First-principles data

formula & case & functional & remark & ΔE at s = 4.24 Å [meV per 5-atom cell] \\
\hline
α-In$_2$Se$_3$-type monolayer of GaInSSe$_2$ with Se-Ga-S-In-Se stacking from the bottom & polar form with its fourfold metal at the bottom, uniform polarization reversal at fixed lattice, starting from fourfold metal below and sixfold above, s = path length over all atoms & r2SCAN+rVV10 & not checked against measurements & 598.9 \\